First-principles data

β-trisilicon tetranitride, Mg-vacancy pair (Mg_Si–V_N), charge -2, spin 1/2, on the N site with 3 Si at a mean 1.73 Å, about Cs symmetry, nucleus: N with 3 Si at 1.72 to 1.78 Å, 4.5 Å from the atom with the most spin; HSE; isotropic ¹⁴N hyperfine coupling a 37.1 MHz; axial ¹⁴N hyperfine coupling b (A∥ = a + 2b) 3.91 MHz; quadrupole coupling eQVzz/h of ¹⁴N -2.23 MHz; field-gradient asymmetry η 0.13; net spin on the atom (in its Voronoi cell) 0.084 electrons; net s spin on the atom (in its PAW sphere) 0.012 electrons
α-gallium mononitride, substitutional Cu impurity at the Ga site (Cu_Ga), charge -1, spin 1/2, about Cs symmetry, nucleus: N with 3 Ga at 1.90 to 1.91 Å and 1 Cu at 2.05 Å, 2.05 Å from the atom with the most spin; r²SCAN on HSE06 geometries (remark: in a test radical the isotropic part was over 25% off the all-electron value); isotropic ¹⁴N hyperfine coupling a 4.33 MHz; axial ¹⁴N hyperfine coupling b (A∥ = a + 2b) 2.23 MHz